A neutral Hf monovacancy (V_Hf) in ScHfCo₄ in F4̄3m (24-atom cell) was studied in DFT (r2SCAN), where its density of electronic states g(E) within roughly 0.4 eV on either side of the Fermi level equals 0.876 states/eV per atom, its electron spin polarization in an energy window around EF equals -50.14 %, its total spin moment per cell equals 17.51 μ_B and its maximum spin magnetic moment on a single atom equals 1.650 μ_B.
Ti₂V₂C₃(010) in C2/m (7.5 Å film) was studied in DFT (PBEsol), where its density of electronic states g(E) within roughly 0.2 eV on either side of the Fermi level equals 0.557 states/eV per atom.